DFT (r2SCAN) predicts that hexagonal Rh5B4 [#194] (structure optimized with r2SCAN) has an average Fermi velocity of 4.39 ×10⁵ m/s.
DFT (r2SCAN) gives hexagonal CaRh6As4 [#187] (structure optimized with r2SCAN) an average Fermi velocity of 3.52 ×10⁵ m/s.